When a (10-13) GB in Ru modeled in a 2-fold cell with one atom missing at the spacious site and another at the tight site is calculated with r2SCAN (on a learned potential's structure), the specific GB resistivity γ is 0.6006 fΩ m². When O adsorbed on monolayer Zn on Os(0001) is calculated with r2SCAN, the adsorption energy of atomic oxygen at 1/4 monolayer coverage is -2.12 eV, the change in surface work function upon adsorption of 1/4 ML is 0.47 eV and the ν(O–surface) at 1/4 ML coverage is 379 1/cm. We ran PET-MAD (a learned potential) on a Σ9(114) grain boundary in W, second form, with B in hole 1 and C in hole 3 and found that its GB segregation energy E_seg per defect is -3.03 eV, its grain boundary energy is 0.547 J/m² and its volume expansion per unit boundary area is 0.482 Å. We ran PET-MAD (a learned potential, unrelaxed) on substitutional Sb on Ge site 5 of plane 3, with 1 Ge and 3 Si nearest neighbors, in wide sample 6 of an amorphous Ti0.50(Si,Ge)0.50 contact to Si0.5Ge0.5 and found that its segregation energy with respect to a bulk site is -0.185 eV. We ran OrbMol (a learned potential, on PBE0 structures) on the decomposition of F3Si–OCH2F by loss of CH2O and found that its activation barrier is 1.409 eV and its reaction energy is 0.104 eV. When a Σ3(112) grain boundary in Cu with C in hole 1 and S for its roomy atom and its tight atom taken out is calculated with r2SCAN (relaxing), the GB segregation energy E_seg per defect is -0.61 eV, the grain boundary energy is -0.00797 J/m², the volume expansion per unit boundary area is 1.63 Å and the specific GB resistivity γ is 1.321 fΩ m². When a Σ5(210) grain boundary in Cu with O in hole 1 and C in hole 2 is calculated with PET-MAD (a learned potential), the GB segregation energy E_seg per defect is -0.885 eV, the grain boundary energy is -1.01 J/m² and the volume expansion per unit boundary area is 1.43 Å. When H3Si-SiH2OH bond activation by insertion of SiHCl is calculated with CCSD(T) at the basis limit, the energy barrier of the insertion reaction is 6.21 kJ/mol, the reaction energy ΔE is -188.22 kJ/mol and the singlet–triplet splitting of the attacking species is 148.18 kJ/mol.